Mg2Sc3Zr2 [Cmmm, No. 65] / r²SCAN / Sc 3d PDOS at E_F (states/eV/Sc atom) 0.92 / Zr 4d PDOS at E_F (states/eV/Zr atom) 0.65
Te2WY6 [P-62m, No. 189] / r2SCAN+rVV10 / Y 4d PDOS at E_F (states/eV/Y atom) 0.93 / W 5d PDOS at E_F (states/eV/W atom) 0.75 / Te 5s PDOS at E_F (states/eV/Te atom) 0.011 / Te 5p PDOS at E_F (states/eV/Te atom) 0.088
Al3MoTi2 [Cmmm, No. 65] / r²SCAN / Ti 3d PDOS at E_F (states/eV/Ti atom) 0.94 / Mo 4d PDOS at E_F (states/eV/Mo atom) 0.75 / Al 3p PDOS at E_F (states/eV/Al atom) 0.14
AlTi4S8 [F-43m] / r²SCAN / Al 3p PDOS at E_F (states/eV/Al atom) 0.026 / Ti 3d PDOS at E_F (states/eV/Ti atom) 0.50 / S 3p PDOS at E_F (states/eV/S atom) 0.036
Fe3Ir5 [Cmmm, No. 65] / r²SCAN / Fe 3d PDOS at E_F (states/eV/Fe atom) 0.47 / Ir 5d PDOS at E_F (states/eV/Ir atom) 0.88
GaSr5Zn4 [P4/mmm, No. 123] / r²SCAN / Sr 4d PDOS at E_F (states/eV/Sr atom) 0.68 / Zn 3d PDOS at E_F (states/eV/Zn atom) 0.004 / Ga 4s PDOS at E_F (states/eV/Ga atom) 0.039 / Ga 4p PDOS at E_F (states/eV/Ga atom) 0.72
Co3Ga4Pd [Pmmm, No. 47] / r²SCAN / Co 3d PDOS at E_F (states/eV/Co atom) 0.42 / Pd 4d PDOS at E_F (states/eV/Pd atom) 0.13 / Ga 4s PDOS at E_F (states/eV/Ga atom) 0.025 / Ga 4p PDOS at E_F (states/eV/Ga atom) 0.13
BFe6P [C2, No. 5] / r²SCAN / Fe 3d PDOS at E_F (states/eV/Fe atom) 0.59 / B 2p PDOS at E_F (states/eV/B atom) 0.15 / P 3p PDOS at E_F (states/eV/P atom) 0.20